{"compound": "Ca4Se5Y", "space_group": "I4/mmm, no. 139", "system": "(100) surface, 8.2 Å thick film", "method": "PBEsol", "surface energy [J/m²]": 0.91}
{"compound": "Au2ZnAl2", "space_group": "Pmmn", "system": "(010) surface, 10.8 Å film", "method": "PET-MAD-S 1.6 (machine-learned potential)", "surface energy [J/m²]": 0.98}
{"compound": "InLa4Zn2", "space_group": "R-3m, no. 166", "system": "(0001) surface, 8.4 Å thick film", "method": "PBEsol", "surface energy [J/m²]": 0.80}
{"compound": "Cu4Zn5", "space_group": "I4/mmm, no. 139", "system": "(100) surface, 7.9 Å thick film", "method": "SevenNet-l3i5 (machine-learned potential)", "surface energy [J/m²]": 1.52}
{"compound": "ScZn2Zr", "space_group": "Cmcm, no. 63", "system": "(010) surface, 14.0 Å thick film", "method": "PET-OMAD-S (machine-learned potential)", "surface energy [J/m²]": 1.53}
{"compound": "Zr3PtPd2Al3", "space_group": "P-62m", "system": "(10-10) surface, 6.0 Å film", "method": "WC", "remark": "doubtful: it includes the strain energy of another functional's geometry", "surface energy [J/m²]": 2.17}
{"compound": "Cl2I4Rb2Tc", "space_group": "C2/m, no. 12", "system": "(110) surface, 18.3 Å thick film", "method": "r²SCAN", "surface energy [J/m²]": 0.07}
{"compound": "In3La3Rh2", "space_group": "C2/m, no. 12", "system": "(010) surface, 9.6 Å thick film", "method": "PET-OMAD-S (machine-learned potential)", "surface energy [J/m²]": 1.05}
{"compound": "Hf2WTiC4", "space_group": "R3m", "system": "(11-20) surface, 6.3 Å film", "method": "HSE06", "remark": "doubtful: it includes the strain energy of another functional's geometry", "surface energy [J/m²]": 3.40}
{"compound": "AlNi2Sc", "space_group": "Fm-3m, no. 225", "system": "(110) surface, 8.5 Å thick film", "method": "r²SCAN", "surface energy [J/m²]": 1.60}
{"compound": "GaP", "space_group": "P42/mnm, no. 136", "system": "(001) surface, 5.8 Å thick film", "measured": "GaP (F-43m): surface energy = 1.5 J/m² (single crystal, (110) face, indentation bend fracture)", "method": "PET-OMat-S (machine-learned potential)", "surface energy [J/m²]": 0.70}
{"compound": "GePdTi", "space_group": "P63mc, no. 186", "system": "(11-20) surface, 8.4 Å thick film", "method": "PBEsol", "surface energy [J/m²]": 1.93}